InAlO3 (P63/mmc), gap: G0W0, wavelength: 589, thickness: 500
functional: G₀W₀@r2SCAN
one-shot GW gap Eg to which the spectrum is adjusted: 4.83 eV